Computed values

SrAgSn [Imm2]
functional: SCAN
computed band-gap energy: 0.0 eV

monoclinic ordered Zr0.5Ti0.5O2 [C2, #5], (001)-plane biaxial strain: +3%
functional: PBEsol+DMFT
largest screened d-shell local moment in the paramagnetic phase: 0.025 μ_B
maximum short-time (τ = 0) d-shell moment: 1.172 μ_B

rhombohedral BiInO3 (bismuth indate) [R3c, #161]
functional: PET-OMAD-S (machine-learned potential)
c44: 35.41 GPa
VRH Poisson's ratio: 0.345
speed of sound (longitudinal, polycrystalline): 4.109 km/s
polycrystalline transverse sound velocity: 1.999 km/s
Debye temperature (elastic): 275.2 K

orthorhombic CdSnPAs [I212121, #24], (100)-plane biaxial strain: -2%
functional: r2SCAN+D3(BJ)-ATM
ΔE vs. the undeformed cell: 5.480 meV per atom
⟨σ_∥⟩ (tension positive): -1.683 GPa

trigonal TiNb2Si2C5 [P3m1, #156]
functional: SevenNet-0 (machine-learned potential)
G_VRH: 54.07 GPa
Young's modulus (Voigt–Reuss–Hill average): 149.6 GPa
c11: 309.0 GPa
c12: 162.4 GPa
c13: 156.8 GPa
c33: 347.3 GPa

orthorhombic W5Ag [Cmmm, #65], (001)-plane biaxial strain: +2%
functional: EAM (force field)
remark: without LO-TO splitting
highest phonon wavenumber at q = 0 (without LO–TO splitting): 227 1/cm

tetragonal La5Ag [P4/mmm, #123]
functional: GGA-PBEsol
computed band-gap energy: 0.0 eV

monoclinic ordered PbGe0.75Sn0.25 [Cm, #8]
functional: HSE
ΔE_f: 0.3 eV per atom

tetragonal TiNb2Ru3 [P4/mmm, #123]
functional: GGA-PBEsol
ΔE_f: -0.4 eV per atom

orthorhombic Ca2ZnO3 [Immm, #71]
functional: GW (G0W0 from r2SCAN)
computed lowest direct band-gap energy E_dir: 4.781 eV

monoclinic Ba2SbNbO6 [C2/m, #12]
functional: r2SCAN+D3(BJ)-ATM
V/N: 15 Å^3/atom

tetragonal CuHg2GaSe4 [I-4, #82]
functional: GAM
computed band-gap energy: 0.0 eV

orthorhombic Sc2Co3PtAg2 [Fmmm, #69]
functional: GGA-PBEsol
V/N: 14 Å^3/atom

orthorhombic BaSi (barium monosilicide) [Imma, #74]
functional: SCAN
density of states N(E) averaged over approximately E_F ± 0.2 eV: 0.314 states/eV per atom
mean magnitude of the group velocity on the Fermi surface: 5.570 10⁵ m/s

orthorhombic CaSnPbTe3 [Imm2, #44]
functional: HSEsol
remark: doubtful: it includes the strain energy of another functional's geometry
energy relative to the composition-weighted average of CaPb2Te3 and CaSn2Te3 in their Immm forms: 1.568 meV per atom

monoclinic MgCdSn2O6 [Pm, #6]
functional: GGA-PBEsol
compression modulus: 108 GPa